First-principles data

According to PET-OMAD-S (machine-learned potential), VNb₂CN₂ [#156] has a volume of 10 Å³ per atom. According to GGA-PBE, Al7As4Sb3 [R3m] (+1% biaxial strain in the (0001) plane, other dimensions held) has an electron effective mass of 0.08 electron masses. At the GGA-PBE level, Pb₄Sb₂O [#139] shows a density of 8.874 g/cm³, a mean distance to the nearest neighbour of 2.769 Å, a lattice constant a of 4.949 Å, a lattice constant c of 16.63 Å and a mean distance from the Pb site to its first shell of neighbours of 2.577 Å. According to GGA-PBE, LiAgF₂ [#166] has a volume of 13 Å³ per atom. At the r2SCAN meta-GGA level, ordered Si₀.₅Ge₀.₅ [#119] shows a density of states within about 0.2 eV of the Fermi level of 0.339 states/eV per atom and a mean Fermi velocity of 13.70 10⁵ m/s. According to GGA-PBE, a sheet of Hf₃Se₅Te (-1.6% uniaxial strain along a shortest lattice vector) has an ionization energy of 5.2 eV. At the GGA-PBEsol level, BaSc₂SnO₆ [#155] (at 8 GPa) shows a lattice constant a of 5.594 Å, a lattice constant c of 13.87 Å, a density of 5.857 g/cm³, a mean distance to the nearest neighbour of 2.033 Å, a shortest distance from O to its first shell of neighbours of 1.981 Å and a longest distance from O to its first shell of neighbours of 2.174 Å. According to GGA-PBEsol, Nb8C3N5 [Amm2] has a volume of 11 Å³ per atom. According to GGA-PBE, Mg₇FeRh₃Cu₃ [#194] has a largest spin moment on one atom of 2.150 μB. According to r2SCAN meta-GGA, Hf₂ZrSnO₈ [#1] (+2.4% uniaxial strain along [001], other dimensions held) (remark: doubtful) has a hole mass (harmonic mean over directions) of 1.949 m_e. At the SevenNet-0 (machine-learned potential) level, Li3In [Fm-3m] (+1.5% uniaxial strain along [110]) shows an energy relative to the unstrained cell of 0.140 meV/atom and a uniaxial stress, positive in tension of 0.207 GPa. At the GGA-PBEsol level, ordered CdSe₀.₇₅S₀.₂₅ [#221] (-1% biaxial strain in the (001) plane) shows a volume of 21 Å³ per atom. According to HSE06@PBE, ZnHgSSe [P3m1] (at 1.5 GPa) has a theoretical band gap of 1.3 eV. At the GGA-PBEsol level, Sb₂B₃N₅ [#160] (at 2.5 GPa) shows a volume of 9 Å³ per atom. At the GGA-PBE level, ZrCrS₂ [#25] (remark: not the ground state) shows a density of states within about 0.2 eV of the Fermi level of 0.525 states/eV per atom, a mean Fermi velocity of 2.508 10⁵ m/s, a spin polarisation near the Fermi level of 35.73 % and a largest spin moment on one atom of 2.438 μB. According to PBE+D3(BJ), ordered W₀.₅Mo₀.₅S₂ [#187] (+2.25% biaxial strain in the (0001) plane, other dimensions held) has a static dielectric constant of 12. At the GGA-PBE level, h-magnesium monoxide shows an energy relative to the rocksalt structure of 35.78 meV/atom. According to PBE+U, Ca₂Mn₃O₅ [#65] has a formation energy of -2.3 eV per atom. At the rev-vdW-DF2 level, CoNiPI [#156] shows a formation energy of 0.0 eV per atom. According to MACE-MPA-0 (machine-learned potential), ordered Cd₀.₅Hg₀.₅S₀.₇₅Te₀.₂₅ [#156] has an elastic constant C44 of 11.73 GPa, a Poisson's ratio (Hill average) of 0.351, a longitudinal speed of sound in a polycrystal of 3.144 km/s, a transverse speed of sound in a polycrystal of 1.508 km/s and an elastic Debye temperature of 163.8 K. At the SevenNet-0 (machine-learned potential) level, TaNF [#156] (remark: doubtful: it includes the strain energy of another functional's geometry) shows a formation energy of -1.5 eV per atom. At the r2SCAN meta-GGA level, ordered Ba₀.₅Ca₀.₅TiO₃ [#123] (-1% uniaxial strain along [110]) shows an electron effective mass of 0.64 electron masses. At the GGA-PBE level, Sr₂AlBiO₆ [#225] (on the lattice of Sr2AlTaO6) (remark: doubtful) shows a static dielectric constant of 23. At the DFT-LDA level, Co4HfAl3 [Im-3m] (remark: doubtful) shows a formation energy of -0.6 eV per atom. At the r2SCAN meta-GGA level, ZrNbSi4 [C2/m] shows a density of states within about 0.4 eV of the Fermi level of 0.368 states/eV per atom. At the SevenNet-l3i5 (machine-learned potential) level, gadolinium orthogallate [#12] shows a volume of 13 Å³ per atom. In experiments on unstrained BaTiO3 (P4mm), the electron mass is 6.5 m_e. At the DFT-LDA level, BaTiO3 [Pm-3m] (on the lattice of PbTiO3) shows an electron effective mass of 0.52 electron masses. According to GGA-PBEsol, Ga₃NP₂ [#156] has a shear modulus (Hill average) of 52.43 GPa, a Young's modulus (Hill average) of 133.7 GPa, an elastic constant C11 of 166.5 GPa, an elastic constant C12 of 65.72 GPa, an elastic constant C13 of 53.20 GPa and an elastic constant C33 of 215.8 GPa. At the PBE+D3 level, CdSnO3 [R32] (remark: doubtful: it includes the strain energy of another functional's geometry) shows a formation energy of -1.4 eV per atom. At the DFT-LDA level, a sheet of CuC2N2Se2 shows a work function of 5.4 eV. At the PET-MAD-S 1.6+D3(BJ) (machine-learned potential) level, Zn₇S₅Se₂ [#119] shows a lowest optical phonon at the zone centre (negative if imaginary) of 48.59 cm⁻¹. According to GGA-PBEsol, Fe₂CoNiB₄ [#6] has a volume of 8 Å³ per atom.